Calculated properties

At the r2SCAN with a full core hole level, an O atom (neighbours Zn at 1.92 Å (which has 4 O), In at 2.12 Å (5 O), In at 2.20 Å (6 O)) in a-InZnO (In:Zn = 5:1) (melt-quench model no. 3, without defects, 1 eV smearing, energy calibration from the experimental ZnO peak position) (remark: not checked against measurements; a learned potential made the glass) shows an O K-edge absorption cross section at the 1st of 2 peaks of 0.82 Mb and a X-ray absorption cross-section σ at the 2nd of 2 O K-edge peaks of 0.70 Mb.

According to LAK with a full core hole on r2SCAN geometries, an O atom (neighbours Zn at 2.07 Å (which has 4 O), Zn at 2.07 Å (4 O), In at 2.10 Å (5 O), In at 2.11 Å (6 O)) in a-InZnO (In:Zn = 2:1) (melt-quench model no. 2, without defects, 1 eV smearing, energy calibration from the experimental ZnO peak position) (remark: not checked against measurements; a learned potential made the glass) has an O K-edge absorption cross section at the 1st of 5 peaks of 0.74 Mb, a X-ray absorption cross-section σ at the 2nd of 5 O K-edge peaks of 0.67 Mb, an oxygen K-edge X-ray absorption cross section at peak 3 of 5 of 0.69 Mb, a σ_peak (O K-edge, peak 4 of 5) of 0.70 Mb and a σ_peak (O K-edge, peak 5 of 5) of 0.47 Mb.

At the LAK with a full core hole on r2SCAN geometries level, an O atom (neighbours Zn at 2.00 Å (which has 4 O), Zn at 2.02 Å (4 O), In at 2.21 Å (5 O), In at 2.34 Å (6 O)) in amorphous In-Ga-Zn-O (In:Ga:Zn = 1:1:4) (melt-quench model no. 5, without defects, 1 eV smearing, energy calibration from the experimental ZnO peak position) (remark: not checked against measurements; a learned potential made the glass) shows an O K-edge absorption cross section at the 1st of 2 peaks of 1.13 Mb and a X-ray absorption cross-section σ at the 2nd of 2 O K-edge peaks of 0.75 Mb.

According to LAK with a full core hole on r2SCAN geometries, the mean spectrum of 8 random O atoms in amorphous In-Ga-Zn-O (In:Ga:Zn = 3:1:2) (melt-quench model no. 7, without defects, 1 eV smearing, energy calibration from the experimental ZnO peak position) (remark: not checked against measurements; a learned potential made the glass) has an O K-edge absorption cross section at the 1st of 2 peaks of 0.92 Mb and a X-ray absorption cross-section σ at the 2nd of 2 O K-edge peaks of 0.75 Mb.

At the LAK with a full core hole on r2SCAN geometries level, an O atom (neighbours Ga at 1.89 Å (which has 4 O), Ga at 1.92 Å (4 O), Ga at 1.94 Å (4 O)) in amorphous In-Ga oxide (In:Ga = 1:5) (defect-free, quenched sample 4, 1 eV broadening, energy scale calibrated to ZnO's measured peak) (remark: not checked against measurements; a learned potential made the glass) shows an O K-edge absorption cross section at the 1st of 3 peaks of 1.36 Mb, a X-ray absorption cross-section σ at the 2nd of 3 O K-edge peaks of 0.81 Mb and an oxygen K-edge X-ray absorption cross section at peak 3 of 3 of 0.43 Mb.

At the r2SCAN with half a core hole level, an O atom (neighbours Ga at 1.79 Å (which has 4 O), Zn at 1.96 Å (4 O), Zn at 1.99 Å (4 O)) in amorphous Ga-Zn oxide (Ga:Zn = 1:1) (defect-free, quenched sample 4, 1 eV broadening, energy scale calibrated to ZnO's measured peak) (remark: not checked against measurements; a learned potential made the glass) shows an O K-edge absorption cross section at the 1st of 3 peaks of 1.06 Mb, a X-ray absorption cross-section σ at the 2nd of 3 O K-edge peaks of 1.06 Mb and an oxygen K-edge X-ray absorption cross section at peak 3 of 3 of 0.49 Mb.

According to r2SCAN with half a core hole, an O atom (of a hydroxyl; neighbours Ga at 1.94 Å (which has 4 O), Zn at 2.11 Å (4 O), Zn at 2.14 Å (4 O); H at 0.974 Å; 0.97 Å from the defect) at interstitial H (charge +1; as a hydroxyl; nearest metals Ga at 2.4 Å, Zn at 2.5 Å, Zn at 2.6 Å, Ga at 2.8 Å and Ga at 3.1 Å) in a-GaZnO (Ga:Zn = 2:1) (1 eV broadening applied, energy calibrant: measured ZnO peak) (remark: not checked against measurements; a learned potential made the glass) has an O K-edge XAS cross section at the maximum of the sole peak of 2.00 Mb.

According to LAK with a full core hole on r2SCAN geometries, an O atom (neighbours Ga at 1.83 Å (which has 4 O), Ga at 1.83 Å (4 O), In at 2.28 Å (6 O)) in InGaZnO4 in a low-density amorphous state at 5.24 g/cm³ (melt-quench model no. 7, without defects, 1 eV smearing, energy calibration from the experimental ZnO peak position) (remark: not checked against measurements; a learned potential made the glass) has an O K-edge absorption cross section at the 1st of 3 peaks of 0.93 Mb, a X-ray absorption cross-section σ at the 2nd of 3 O K-edge peaks of 0.75 Mb and an oxygen K-edge X-ray absorption cross section at peak 3 of 3 of 0.46 Mb.

At the LAK with a full core hole on r2SCAN geometries level, an O atom (neighbours Zn at 1.97 Å (which has 5 O), In at 2.12 Å (5 O), In at 2.14 Å (5 O), Zn at 2.27 Å (5 O)) in amorphous In-Ga-Zn-O (In:Ga:Zn = 5:1:3) (melt-quench model no. 6, without defects, 1 eV smearing, energy calibration from the experimental ZnO peak position) (remark: not checked against measurements; a learned potential made the glass) shows an O K-edge absorption cross section at the 1st of 3 peaks of 0.84 Mb, a X-ray absorption cross-section σ at the 2nd of 3 O K-edge peaks of 0.65 Mb and an oxygen K-edge X-ray absorption cross section at peak 3 of 3 of 0.77 Mb.

At the r2SCAN with a full core hole level, an O atom (neighbours Ga at 1.91 Å (which has 4 O), Zn at 1.96 Å (4 O), In at 2.24 Å (6 O), In at 2.33 Å (6 O); 2.3 Å from the defect) at an O vacancy (charge +2; the missing O was bonded to 1 In and 2 Ga; nearest metals In at 2.0 Å, Ga at 2.6 Å, Ga at 2.7 Å, Zn at 3.1 Å and Zn at 3.3 Å) in amorphous In-Ga-Zn oxide (In:Ga:Zn = 2:1:1) (1 eV broadening, energy scale calibrated to ZnO's measured peak) (remark: not checked against measurements; a learned potential made the glass) shows an O K-edge absorption cross section at the 1st of 4 peaks of 0.85 Mb, a X-ray absorption cross-section σ at the 2nd of 4 O K-edge peaks of 0.74 Mb, an oxygen K-edge X-ray absorption cross section at peak 3 of 4 of 0.60 Mb and a σ_peak (O K-edge, peak 4 of 4) of 0.40 Mb.

At the LAK with a full core hole on r2SCAN geometries level, an O atom (neighbours Zn at 1.96 Å (which has 4 O), Zn at 1.99 Å (3 O), Zn at 2.06 Å (4 O), Zn at 2.10 Å (5 O); 2.49 Å from the defect) at an O vacancy (charge 0; the missing O was bonded to 1 Ga and 2 Zn; nearest metals Zn at 1.6 Å, Zn at 1.6 Å, Ga at 1.6 Å, Zn at 3.2 Å and Zn at 3.4 Å) in a-GaZnO (Ga:Zn = 1:5) (1 eV broadening applied, energy calibrant: measured ZnO peak) (remark: not checked against measurements; a learned potential made the glass) shows an O K-edge absorption cross section at the 1st of 3 peaks of 1.09 Mb, a X-ray absorption cross-section σ at the 2nd of 3 O K-edge peaks of 0.57 Mb and an oxygen K-edge X-ray absorption cross section at peak 3 of 3 of 0.58 Mb.

At the r2SCAN with half a core hole level, an O atom (neighbours Zn at 1.96 Å (which has 4 O), Zn at 2.05 Å (4 O), Zn at 2.09 Å (4 O), In at 2.16 Å (6 O)) in a-InZnO (In:Zn = 1:3) (melt-quench model no. 6, without defects, 1 eV smearing, energy calibration from the experimental ZnO peak position) (remark: not checked against measurements; a learned potential made the glass) shows an O K-edge absorption cross section at the 1st of 3 peaks of 1.38 Mb, a X-ray absorption cross-section σ at the 2nd of 3 O K-edge peaks of 0.71 Mb and an oxygen K-edge X-ray absorption cross section at peak 3 of 3 of 0.64 Mb.

According to r2SCAN with a full core hole, an O atom (neighbours Zn at 1.86 Å (which has 4 O), In at 2.04 Å (6 O), In at 2.05 Å (5 O)) in amorphous In-Ga-Zn-O (In:Ga:Zn = 4:2:3) (melt-quench model no. 6, without defects, 1 eV smearing, energy calibration from the experimental ZnO peak position) (remark: not checked against measurements; a learned potential made the glass) has an O K-edge absorption cross section at the 1st of 4 peaks of 1.12 Mb, a X-ray absorption cross-section σ at the 2nd of 4 O K-edge peaks of 0.76 Mb, an oxygen K-edge X-ray absorption cross section at peak 3 of 4 of 0.80 Mb and a σ_peak (O K-edge, peak 4 of 4) of 0.46 Mb.

At the r2SCAN with half a core hole level, an O atom (neighbours Ga at 1.89 Å (which has 5 O), In at 2.11 Å (5 O), In at 2.14 Å (5 O), In at 2.36 Å (6 O)) in a-InGaO (In:Ga = 1:2) (melt-quench model no. 4, without defects, 1 eV smearing, energy calibration from the experimental ZnO peak position) (remark: not checked against measurements; a learned potential made the glass) shows an O K-edge absorption cross section at the 1st of 5 peaks of 0.89 Mb, a X-ray absorption cross-section σ at the 2nd of 5 O K-edge peaks of 0.88 Mb, an oxygen K-edge X-ray absorption cross section at peak 3 of 5 of 0.65 Mb, a σ_peak (O K-edge, peak 4 of 5) of 0.98 Mb and a σ_peak (O K-edge, peak 5 of 5) of 0.53 Mb.

At the r2SCAN with a full core hole level, an O atom (neighbours Zn at 1.88 Å (which has 4 O), Zn at 1.98 Å (4 O), Zn at 2.01 Å (4 O), In at 2.27 Å (5 O)) in amorphous In-Ga-Zn-O (In:Ga:Zn = 1:1:2) (melt-quench model no. 7, without defects, 1 eV smearing, energy calibration from the experimental ZnO peak position) (remark: not checked against measurements; a learned potential made the glass) shows an O K-edge absorption cross section at the 1st of 5 peaks of 1.01 Mb, a X-ray absorption cross-section σ at the 2nd of 5 O K-edge peaks of 0.82 Mb, an oxygen K-edge X-ray absorption cross section at peak 3 of 5 of 0.53 Mb, a σ_peak (O K-edge, peak 4 of 5) of 0.61 Mb and a σ_peak (O K-edge, peak 5 of 5) of 0.48 Mb.

According to r2SCAN with half a core hole, an O atom (of a hydroxyl; neighbours Ga at 1.95 Å (which has 5 O), Ga at 2.03 Å (6 O), In at 2.32 Å (5 O); H at 0.994 Å; 0.99 Å from the defect) at interstitial H (charge +1; as a hydroxyl; nearest metals Ga at 2.5 Å, Ga at 2.6 Å, Ga at 2.6 Å, In at 2.8 Å and In at 2.9 Å) in a-InGaO (In:Ga = 2:1) (1 eV broadening applied, energy calibrant: measured ZnO peak) (remark: not checked against measurements; a learned potential made the glass) has an O K-edge absorption cross section at the 1st of 3 peaks of 1.05 Mb, a X-ray absorption cross-section σ at the 2nd of 3 O K-edge peaks of 1.20 Mb and an oxygen K-edge X-ray absorption cross section at peak 3 of 3 of 1.45 Mb.

At the r2SCAN with a full core hole level, an O atom (neighbours Zn at 1.96 Å (which has 4 O), In at 2.13 Å (5 O), In at 2.20 Å (6 O), Zn at 2.23 Å (5 O)) in a-InZnO (In:Zn = 1:5) (melt-quench model no. 5, without defects, 1 eV smearing, energy calibration from the experimental ZnO peak position) (remark: not checked against measurements; a learned potential made the glass) shows an O K-edge absorption cross section at the 1st of 3 peaks of 0.96 Mb, a X-ray absorption cross-section σ at the 2nd of 3 O K-edge peaks of 0.73 Mb and an oxygen K-edge X-ray absorption cross section at peak 3 of 3 of 0.38 Mb.

According to LAK with a full core hole on r2SCAN geometries, an O atom (neighbours Zn at 1.90 Å (which has 4 O), Zn at 1.97 Å (4 O), Zn at 2.01 Å (4 O), In at 2.07 Å (5 O); 2.3 Å from the defect) at an O vacancy (charge +2; the missing O was bonded to 2 In and 2 Zn; nearest metals In at 2.2 Å, Zn at 2.3 Å, Zn at 2.5 Å, In at 2.7 Å and Zn at 2.9 Å) in a-InZnO (In:Zn = 1:1) (1 eV broadening applied, energy calibrant: measured ZnO peak) (remark: not checked against measurements; a learned potential made the glass; includes a lasting rearrangement of the glass) has an O K-edge absorption cross section at the 1st of 3 peaks of 0.93 Mb, a X-ray absorption cross-section σ at the 2nd of 3 O K-edge peaks of 0.63 Mb and an oxygen K-edge X-ray absorption cross section at peak 3 of 3 of 0.39 Mb.

According to r2SCAN with half a core hole, an O atom (neighbours Ga at 1.87 Å (which has 4 O), Zn at 1.92 Å (4 O), Zn at 1.97 Å (4 O), Zn at 2.06 Å (4 O)) in amorphous In-Ga-Zn oxide (In:Ga:Zn = 1:2:1) (defect-free, quenched sample 7, 1 eV broadening, energy scale calibrated to ZnO's measured peak) (remark: not checked against measurements; a learned potential made the glass) has an O K-edge absorption cross section at the 1st of 2 peaks of 1.38 Mb and a X-ray absorption cross-section σ at the 2nd of 2 O K-edge peaks of 1.34 Mb.

According to r2SCAN with a full core hole, an O atom (of a hydroxyl; neighbours Zn at 2.00 Å (which has 4 O), Zn at 2.04 Å (4 O), In at 2.46 Å (6 O); H at 0.995 Å; 1.0 Å from the defect) at interstitial H (charge +1; as a hydroxyl; nearest metals Zn at 2.5 Å, Zn at 2.5 Å, Zn at 2.6 Å, In at 2.7 Å and In at 3.2 Å) in amorphous In-Ga-Zn-O (In:Ga:Zn = 2:1:3) (1 eV broadening applied, energy calibrant: measured ZnO peak) (remark: not checked against measurements; a learned potential made the glass; includes a lasting rearrangement of the glass) has an O K-edge absorption cross section at the 1st of 2 peaks of 1.05 Mb and a X-ray absorption cross-section σ at the 2nd of 2 O K-edge peaks of 1.31 Mb.

According to r2SCAN with a full core hole, an O atom (neighbours Zn at 2.00 Å (which has 4 O), Zn at 2.07 Å (5 O), In at 2.11 Å (5 O), In at 2.17 Å (6 O)) in a-InZnO (In:Zn = 1:2) (melt-quench model no. 4, without defects, 1 eV smearing, energy calibration from the experimental ZnO peak position) (remark: not checked against measurements; a learned potential made the glass) has an O K-edge absorption cross section at the 1st of 3 peaks of 0.85 Mb, a X-ray absorption cross-section σ at the 2nd of 3 O K-edge peaks of 0.81 Mb and an oxygen K-edge X-ray absorption cross section at peak 3 of 3 of 0.84 Mb.

According to r2SCAN with a full core hole, an O atom (neighbours Zn at 1.99 Å (which has 4 O), In at 2.16 Å (5 O), In at 2.17 Å (6 O), In at 2.46 Å (3 O); 2.4 Å from the defect) at an O vacancy (charge 0; the missing O was bonded to 3 In and 1 Ga; nearest metals In at 1.4 Å, Ga at 2.1 Å, In at 2.3 Å, In at 2.6 Å and Zn at 3.3 Å) in amorphous In-Ga-Zn-O (In:Ga:Zn = 3:2:1) (1 eV broadening applied, energy calibrant: measured ZnO peak) (remark: not checked against measurements; a learned potential made the glass; it may ionize in a larger cell) has an O K-edge XAS cross section at the maximum of the sole peak of 1.31 Mb.

At the r2SCAN with half a core hole level, an O atom (neighbours In at 2.18 Å (which has 5 O), In at 2.26 Å (5 O), In at 2.31 Å (6 O), In at 2.35 Å (5 O); 2.15 Å from the defect) at an O vacancy (charge +2; the missing O was bonded to 2 In and 1 Zn; nearest metals Zn at 1.9 Å, In at 1.9 Å, In at 2.3 Å, In at 3.1 Å and In at 3.2 Å) in amorphous In-Ga-Zn oxide (In:Ga:Zn = 4:1:1) (1 eV broadening, energy scale calibrated to ZnO's measured peak) (remark: not checked against measurements; a learned potential made the glass) shows an O K-edge absorption cross section at the 1st of 3 peaks of 1.26 Mb, a X-ray absorption cross-section σ at the 2nd of 3 O K-edge peaks of 1.00 Mb and an oxygen K-edge X-ray absorption cross section at peak 3 of 3 of 0.38 Mb.

At the r2SCAN with half a core hole level, an O atom (neighbours Ga at 1.86 Å (which has 4 O), Zn at 1.95 Å (4 O), Zn at 1.97 Å (4 O), Zn at 2.20 Å (4 O)) in a-GaZnO (Ga:Zn = 1:2) (melt-quench model no. 2, without defects, 1 eV smearing, energy calibration from the experimental ZnO peak position) (remark: not checked against measurements; a learned potential made the glass) shows an O K-edge absorption cross section at the 1st of 3 peaks of 1.09 Mb, a X-ray absorption cross-section σ at the 2nd of 3 O K-edge peaks of 1.14 Mb and an oxygen K-edge X-ray absorption cross section at peak 3 of 3 of 0.75 Mb.